At the HSE06 on r2SCAN geometries level, an In atom (neighbours O at 2.14, 2.18, 2.22, 2.23, 2.27 and 2.51 Å; nearest metal Ga at 2.97 Å; 5.29 Å from the defect) at an O vacancy (charge +1; the missing O was bonded to 1 Ga and 2 Zn; nearest metals Ga at 1.8 Å, Zn at 2.0 Å, Zn at 2.2 Å, Zn at 3.0 Å and Ga at 3.6 Å) in reduced-density amorphous InGaZnO4 (ρ = 5.24 g cm⁻³) (remark: not checked against measurements; a learned potential made the glass; this method's Ga and In couplings were 30 to 70% too small in two measured radicals; the isotropic part lacks core polarization; this form is never the stable one in HSE06) shows a ¹¹⁵In Fermi contact hyperfine coupling of 48.4 MHz, a smallest-magnitude principal value of the ¹¹⁵In hyperfine tensor of 47.7 MHz, an A_mid(¹¹⁵In) (hyperfine principal value of intermediate magnitude) of 47.9 MHz and a principal hyperfine parameter Aii of ¹¹⁵In (largest in magnitude) of 49.4 MHz.